DFT results

hexagonal GaSe (gallium selenide) (P6₃mc)
functional: r2SCAN+rVV10
exfoliation energy: 15.3 meV Å⁻²
exfoliation energy E_exf: 47 meV/atom
ionization potential (IP) of the isolated layer: 6.07 eV
E_vac − E_CBM (monolayer): 3.52 eV

monoclinic InSnF₃ (Cm)
functional: r2SCAN+rVV10
exfoliation energy: 15.7 meV Å⁻²
exfoliation energy E_exf: 58 meV/atom
ΔV_vac across the monolayer: 0.42 eV

V2S (P4/nmm)
functional: r2SCAN+rVV10
exfoliation energy: 35.6 meV Å⁻²
exfoliation energy E_exf: 56 meV/atom
monolayer DOS at EF: 0.59 per eV per atom
monolayer work function: 4.45 eV
net magnetic moment of the monolayer: 0.37 μB per formula unit

ZrSeS (P63mc)
functional: r2SCAN+rVV10
exfoliation energy: 17.3 meV Å⁻²
exfoliation energy E_exf: 70 meV/atom
ΔV_vac across the monolayer: 0.08 eV
monolayer thickness between outermost atomic centers: 3.01 Å

hexagonal Mg₃Si₂O₅(OH)₄ (P6₃cm)
functional: r2SCAN+rVV10
exfoliation energy: 36.7 meV Å⁻²
exfoliation energy E_exf: 50 meV/atom
interlayer binding energy without relaxation of the isolated layer: 49.1 meV Å⁻²
ΔV_vac across the monolayer: 3.76 eV
monolayer thickness between outermost atomic centers: 5.25 Å

Pd2RhSe6 (C2/m)
functional: r2SCAN+rVV10
exfoliation energy: 29.5 meV Å⁻²
exfoliation energy E_exf: 117 meV/atom
exfoliation energy relative to a lower-energy bulk stacking: 41.2 meV Å⁻²
monolayer DOS at EF: 0.55 per eV per atom
monolayer work function: 5.73 eV

monoclinic AuPS₂ (Pm)
functional: r2SCAN+rVV10
exfoliation energy: 21.4 meV Å⁻²
exfoliation energy E_exf: 95 meV/atom
ΔV_vac across the monolayer: 0.27 eV

orthorhombic Ba₃Rh (Cmcm)
functional: r2SCAN+rVV10
exfoliation energy: 44.5 meV Å⁻²
exfoliation energy E_exf: 256 meV/atom
monolayer DOS at EF: 1.01 per eV per atom
monolayer work function: 2.57 eV
monolayer thickness between outermost atomic centers: 4.28 Å

trigonal PdRh₂Te₆ (P-31m)
functional: r2SCAN+rVV10
exfoliation energy: 43.7 meV Å⁻²
exfoliation energy E_exf: 200 meV/atom
monolayer DOS at EF: 0.43 per eV per atom
monolayer work function: 5.14 eV
monolayer thickness between outermost atomic centers: 3.02 Å

rhombohedral PaHS₂ (R3m)
functional: r2SCAN+rVV10
exfoliation energy: 17.7 meV Å⁻²
exfoliation energy E_exf: 55 meV/atom
ionization potential (IP) of the isolated layer: 7.36 eV

monoclinic Ge₃AsTe₆ (P2₁/m)
functional: r2SCAN+rVV10
exfoliation energy: 28.7 meV Å⁻²
exfoliation energy E_exf: 74 meV/atom
monolayer DOS at EF: 0.43 per eV per atom
monolayer work function: 4.67 eV
monolayer thickness between outermost atomic centers: 12.01 Å

In2Sn2S5 (C2/m)
functional: r2SCAN+rVV10
exfoliation energy: 20.8 meV Å⁻²
exfoliation energy E_exf: 61 meV/atom
interlayer binding energy without relaxation of the isolated layer: 26.3 meV Å⁻²

rhombohedral TlCaSCl (R3m)
functional: r2SCAN+rVV10
exfoliation energy: 20.8 meV Å⁻²
exfoliation energy E_exf: 74 meV/atom
interlayer binding energy without relaxation of the isolated layer: 26.4 meV Å⁻²
ΔV_vac across the monolayer: 1.82 eV

trigonal AcZnI (P-3m1)
functional: r2SCAN+rVV10
exfoliation energy: 12.4 meV Å⁻²
exfoliation energy E_exf: 37 meV/atom
ionization potential (IP) of the isolated layer: 4.19 eV

triclinic ScPSe₃S (P-1)
functional: r2SCAN+rVV10
exfoliation energy: 15.4 meV Å⁻²
exfoliation energy E_exf: 55 meV/atom
ionization potential (IP) of the isolated layer: 6.31 eV
E_vac − E_CBM (monolayer): 4.64 eV
monolayer thickness between outermost atomic centers: 4.87 Å

rhombohedral NbHSeS (R3m)
functional: r2SCAN+rVV10
exfoliation energy: 21.9 meV Å⁻²
exfoliation energy E_exf: 54 meV/atom
exfoliation energy relative to a lower-energy bulk stacking: 22.6 meV Å⁻²
ΔV_vac across the monolayer: 0.60 eV

hexagonal NbS₂ (niobium disulfide) (P6₃/mmc)
functional: r2SCAN+rVV10
exfoliation energy: 22.7 meV Å⁻²
exfoliation energy E_exf: 73 meV/atom
ionization potential (IP) of the isolated layer: 6.33 eV
E_vac − E_CBM (monolayer): 6.05 eV

NaClO4·2H2O (P-1)
functional: r2SCAN+rVV10
exfoliation energy: 18.1 meV Å⁻²
exfoliation energy E_exf: 29 meV/atom
interlayer binding energy without relaxation of the isolated layer: 24.2 meV Å⁻²
ionization potential (IP) of the isolated layer: 8.16 eV

rhombohedral Ta₂PTe₂ (R-3m)
functional: r2SCAN+rVV10
exfoliation energy: 21.4 meV Å⁻²
exfoliation energy E_exf: 50 meV/atom
exfoliation energy relative to a lower-energy bulk stacking: 24.6 meV Å⁻²
monolayer DOS at EF: 0.36 per eV per atom
monolayer work function: 4.44 eV

trigonal Gd₂SnAt₂ (P-3m1)
functional: r2SCAN+rVV10
exfoliation energy: 14.1 meV Å⁻²
exfoliation energy E_exf: 48 meV/atom
exfoliation energy relative to a lower-energy bulk stacking: 14.5 meV Å⁻²
ionization potential (IP) of the isolated layer: 4.26 eV

PtS2 (Pbca)
functional: r2SCAN+rVV10
exfoliation energy: 23.5 meV Å⁻²
exfoliation energy E_exf: 118 meV/atom
ionization potential (IP) of the isolated layer: 5.89 eV

monoclinic MnNbSe₄ (C2/m)
functional: r2SCAN+rVV10
exfoliation energy: 22.8 meV Å⁻²
exfoliation energy E_exf: 85 meV/atom
monolayer DOS at EF: 0.37 per eV per atom
monolayer work function: 5.33 eV
net magnetic moment of the monolayer: 3.88 μB per formula unit

trigonal MoS₂ (molybdenum disulphide) (P-3m1)
functional: r2SCAN+rVV10
exfoliation energy: 25.5 meV Å⁻²
exfoliation energy E_exf: 76 meV/atom
exfoliation energy relative to a lower-energy bulk stacking: 25.7 meV Å⁻²
monolayer DOS at EF: 0.35 per eV per atom
monolayer work function: 5.25 eV

monoclinic GdIrCl₆ (C2)
functional: r2SCAN+rVV10
exfoliation energy: 12.4 meV Å⁻²
exfoliation energy E_exf: 53 meV/atom
ionization potential (IP) of the isolated layer: 6.91 eV